r2SCAN+rVV10 predicts that the band of the symmetric Hf-O stretch of OH bonded to two Hf (mixed with the bend of OH bonded to two Hf; one mode per cell) at the reacting site after the step OH* + MeSO3H → O3SMe* + H2O on hydroxylated monoclinic HfO₂(1̄11) slab carrying 2.3 bridging and 2.3 terminal OH groups per square nanometer (1.3 nm² cell) (remark: the product may have lower forms) has a mean internuclear distance r of the bonds taking part in the stretch of 2.136 angstrom and an interatomic force constant along the bond axis, from the Cartesian Hessian of 6.0 eV/Å².
HSE06 hybrid DFT predicts that the Mg-vacancy pair (Mg_Al–Vac_Al) in wurtzite aluminium nitride (net spin 3 μB at charge -1 and 2 μB at charge -2) (remark: the spin is unsure; the pair isn't bound at some charges; from an extrapolated curve; such barriers missed their lab check, and real ones can be far lower) has a ΔEb for hole capture, q = -2 (classical, from potential energy curves along the configuration coordinate) of 1.44 eV.
r2SCAN meta-GGA gives a normal C-C bond near the interface between SiO₂ and the polar faces of 4H-SiC (model 4) (1.1 Å into the 4H-SiC from interface 1, the Si face, (0001), of 4H-SiC against SiO2, total charge 0, reaction: C-C + H2S → C-SH + H-C) (remark: one path at one site in one model; an end point may not be fully relaxed; more than one step, with one saddle converged; the path dips below its end; only H's modes are counted; not checked against measurements) a vibrational zero-point term in the forward activation barrier for ¹H of -0.075 eV, a ΔE_ZPE‡ (forward, D) of -0.053 eV, a ΔE_ZPE,rev (H) of -0.120 eV, a zero-point correction to the reverse barrier with deuterium of -0.085 eV, a ΔZPE of reaction for H of 0.044 eV and a ΔZPE of reaction for D of 0.031 eV.
RPBE//r2SCAN+rVV10 gives the reaction AlCl3(DME)* + 3 H* (on O) → Al vacancy holding 3 H + AlCl3(DME)(g) (DME = 1,2-dimethoxyethane) at a top Al atom (originally bonded to 3 O) on Al₂O₃(0001) (α phase, bare surface) (1.37 nm² cell) (remark: not checked against measurements; a state may be metastable) an etch product desorption energy of 1.40 eV.
r2SCAN+rVV10 predicts that a C atom (bonded to H and 3 C; one of 3 alike) of intact adsorbed La(iPrCp)3 on low-cristobalite SiO₂ (101) facet terminated by single silanols at 4.9/nm² (coverage 0.61 per nm²) has a height along the surface normal, measured from the adsorbate-free slab's topmost heavy atom of 3.6 angstrom.
r2SCAN meta-GGA gives interstitial fluorine near the interface between amorphous Al₂O₃ and the underlying amorphous InGaZn₄O₇ (3.7 Å into the amorphous Al2O3 from interface 1, bonded to 1 Al at charge +1, bonded to 2 Al at charge -1) (remark: one site in one model; one charge is only metastable; the glass itself may hold the carrier; includes a wider rearrangement of the stack; involves a charge at which the stack's own anions bond to each other; the defect moves or rebonds away from this site; its depth differs with its charge; the same calculation in HSE06 missed its lab check) a (+1/-1) charge transition level above the a-InGaZn₄O₇ VBM of -0.02 eV.
r2SCAN meta-GGA gives an additional indium atom in the amorphous Ta₄N matrix (relaxed from the largest voids, mean over sites) (remark: not checked against measurements; a learned potential made the glass) a solution energy with bulk indium as the reference state of 0.60 eV.
DD-PBE0 on HSE06 geometries predicts that the Li-Mn pair (Li_Ga–Mn_Ga) in alpha-gallium mononitride (charge -2, spin 2, about Cs symmetry, nucleus: Mn with 4 N at 1.85 to 2.04 Å, part of the defect and with the most spin) (remark: not checked against measurements) has an e²Qq/h (⁵⁵Mn) of -16.9 MHz.
HSE06 hybrid DFT predicts that interstitial Ni in Al8SbAs7 (F-43m) (an ordered alloy) (remark: a lower state may be missing; less sure for a partly filled d or f shell; this method missed its lab check) has a trap level Et − Ev (+1/0) of 0.72 eV and a trap depth Ec − Et (+1/0) of 0.94 eV.
ωB97M-V/SMD//B3LYP-D4 gives the first transition state in the aqueous oxidation of the Ge-Si bond of Ge(OH)-Si at a corner of a ten-atom cage cut from silicon and capped with H, as on a (111) face, with Si elsewhere (a cluster model of SiGe) by peracetic acid (3 further explicit waters, etchant at 1 mol/L, multistep oxidation; at this point: Si-O forms) a Wiberg index of the scissile Ge–Si bond to the leaving group of 0.95, a partial charge on the central Ge from IAO population analysis of 0.28 e and a q_IAO(leaving Si) of 0.37 e.
optB88-vdW//rev-vdW-DF2 gives the loss of one H atom from adsorbed Rh(CH₂CHCH₂)₃ to the Rh(211) surface, leaving Rh(CH₂CHCH₂)₂(CH₂CHCH)* and H*, at a CO precoverage of 7.3 per nm² (1.78 nm² cell) (remark: the same calculation in rev-vdW-DF2 missed its lab check on clean surfaces' barriers; an adsorbed state may be short-lived; the barrier may be too high, as the path starts above the reactants' lowest state) an activation energy from the adsorbed reactant of 1.10 eV.
PBEsol ΔSCF on HSE06+D3(BJ) geometries predicts that a Se atom (bonded to 3 W at 2.51 to 2.52 Å; 3.1 Å from the defect's centre; 1.6 Å into the monolayer WSe2 from the interface) at an O dangling bond (backed by two Hf) with F in place of the O (charge 0; 1.4 Å into the amorphous HfO2 from the interface) in a stack of amorphous HfO2 on monolayer WSe2 (remark: atoms' shifts narrowly missed their lab check; one small model of the interface) has a Se 3d core-level shift relative to the same atom in the defect-free structure of -0.21 eV, an initial-state part of the defect-induced Se 3d BE shift (same atom, with vs. without the defect) of -0.19 eV and a ΔEB^final(Se 3d), screening term only, vs. the same atom without the defect of -0.02 eV.
LC-ωPBE-D3(BJ)/SMD//B3LYP-D4 with no outer waters gives the aqueous conversion of [In(C3H7NO2)(OH)(H2O)4]²⁺ (octahedral, singlet, ligand bound by 1 carboxyl O, protonated at amine N) to [In(C3H6NO2)(H2O)4]²⁺ (octahedral, singlet, ligand bound by 1 amine N and 1 carboxyl O) (balanced by liquid water; ligand, in any protonation state: L-alaninate) (remark: not checked against measurements) a standard Gibbs free energy change at 25 °C of -9.7 kJ mol⁻¹.
r2SCAN+rVV10 gives FE Hf₀.₅Zr₀.₅O₂(001) (Pca2_1) between Si-terminated CoSi₂(001) plates with no voltage across them (8 cation planes thick, ordered alloy, fluorite-type CoSi2 strained to fit the film, abrupt single-domain model, polarization counted from cubic fluorite, with 1/2 O added and 1/2 H added for each outermost cation at its top interface, polarized toward the top interface, planes counted from the interface that the polarization points away from) (remark: not checked against measurements; the electrode is strained by up to 5.1%; an electrode reconstructed) a polar cation–anion off-centring along the film normal in cation layer 8 of 0.24 angstrom.
HSE06 hybrid DFT gives Ga on In's site next to N on O's site in bixbyite In2O3 (Ia-3) (charge +2, spin 1/2, on the In site with 6 O at a mean 2.19 Å, about C1 symmetry) an integrated spin density summed over all Ga sites of 0.00 electrons, an integrated spin density summed over all In sites of 0.02 electrons, an integrated spin density summed over all N sites of 0.71 electrons and an integrated spin density summed over all O sites of 0.27 electrons.
HSE06 (partly with r2SCAN force constants) + T-matrix and Boltzmann transport gives Mo substituting for B (Mo_B) in zinc-blende boron monophosphide (neutral, 1 unpaired electron, 1e20 defects/cm³) (remark: the same calculation in r2SCAN missed its lab check; leaves out scattering by the defect's spin or reorientation; rough, as its electronic state depends on the k-points; the force constants are rough) an average phonon-defect scattering rate at 1.5 THz of 0.51 ns⁻¹, an average phonon-defect scattering rate at 2 THz of 2.1 ns⁻¹, an average phonon-defect scattering rate at 3 THz of 56 ns⁻¹, an average phonon-defect scattering rate at 4 THz of 350 ns⁻¹, an average phonon-defect scattering rate at 6 THz of 95 ns⁻¹ and an average phonon-defect scattering rate at 8 THz of 160 ns⁻¹.
HSE06 hybrid DFT predicts that the F-Sc pair (F_O–Sc_Mg) in cubic MgO (magnesium monoxide) (Fm3̄m) (charge 0, spin 1, about Cs symmetry, nucleus: O with 5 Mg at 2.02 to 2.14 Å and 1 Sc at 2.19 Å, 2.19 Å from the atom with the most spin, mean of 2 alike) (remark: the ground state is unsure) has a smallest-magnitude principal value of the ¹⁷O hyperfine tensor of -20.3 MHz, a ¹⁷O principal hyperfine coupling constant (middle by magnitude) of -21.5 MHz, a ¹⁷O principal hyperfine coupling constant (largest in magnitude) of -30.2 MHz and a core-polarization contribution to the ¹⁷O isotropic hyperfine coupling constant of 1.53 MHz.
ωB97X-D3(BJ) gives the vapor-phase conversion of Sc(C₂H₅)Cl₂ and Zn(C₂H₅)₂ into Sc(C₂H₅)₂Cl and Zn(C₂H₅)Cl by exchange of ligands a ΔrS(298 K, 1 bar) of -5.9 J/(mol K) and a ZPE contribution to the enthalpy of reaction of -3.4 kJ mol⁻¹.
HSE06-D3//r2SCAN+rVV10 predicts that SiH₂Cl₂ on wurtzite ZnO(0001) fluorinated with 5.6 nm⁻² bridging F (coverage 0.92 per nm², intact) (remark: not checked against measurements; the slab has an unscreened polarization field; at best metastable, as a reacted form is lower in r2SCAN+rVV10; a bond of the surface opens) has an E_slab+ads − E_slab − E_ads,free of -1.21 eV.
r2SCAN meta-GGA predicts that an unsupported Ø 0.93 nm nanowire with [110] axial orientation, made of tetragonal TiAl (titanium monoaluminide) (P4/mmm) (indices of the four-atom cell, 12 atoms per repeat, as Al6Ti6, 300 K, current along the wire) (remark: not checked against measurements; a lower magnetic state may have been missed; magnetic here, unlike the bulk, perhaps spuriously) has a ballistic conductance at -0.2 eV relative to the Fermi level of 5.22 G₀, a ballistic conductance at -0.1 eV relative to the Fermi level of 3.27 G₀, a ballistic conductance at +0.1 eV relative to the Fermi level of 2.77 G₀ and a ballistic conductance at +0.2 eV relative to the Fermi level of 2.49 G₀.
r2SCAN+rVV10 gives Mg/Ta co-doped orthorhombic Pbcn Hf₀.₅Zr₀.₅O₂ with 6.25% Mg and 12.5% Ta on the cation sites (stress-free, one quasi-random Hf13Zr13Ta4Mg2O64 cell) a mean net Bader charge of Ta of 3.05 e, a mean net Bader charge of Hf of 2.73 e, a mean net Bader charge of Zr of 2.69 e, a mean net Bader charge of Mg of 1.77 e and a mean net Bader charge of O of -1.35 e.
RPBE + harmonic transition-state theory on rescaled rev-vdW-DF2 geometries and vibrations predicts that subsurface S migration toward the (0001) surface of Ti (1.9 S atoms/nm², from its most stable site 2.15 to 4.3 Å deep to that up to 2.15 Å deep) (remark: not checked against measurements; magnetic, but relaxed without spin) has a base-10 logarithm of the rate constant in s⁻¹ at 200 °C of -4.9, a base-10 logarithm of the rate constant in s⁻¹ at 300 °C of -1.8 and a base-10 logarithm of the rate constant in s⁻¹ at 400 °C of 0.4.
RPBE molecular dynamics gives one impact of a neutral 15 eV Ar atom on dimerized Si(100) (2×1) with a single H chemisorbed on every dimer atom (incident along the normal, aimed at a point 0.1 Å from the middle of the widest gap between the top atoms, on a line that passes 1.91 Å from Si 1.2 Å below the top and 0.15 Å from Si 2.5 Å below the top, slab at 0 K) (remark: not checked against measurements; one trajectory, not a mean) a maximum depth d_max of Ar below the topmost host atom (negative above it) of 1.22 angstrom and a largest recoil energy over all atoms of the slab of 3.01 eV.
r2SCAN+rVV10//rev-vdW-DF2 gives the reaction Hf(N(CH3)2)3(Cp)* → Hf(N(CH3)2)2(Cp)* + N(CH3)2* on Hf/N-terminated HfN(100) (remark: this method puts whole depositions too far uphill) a reaction energy at infinite separation of the adsorbed species of -1.02 eV.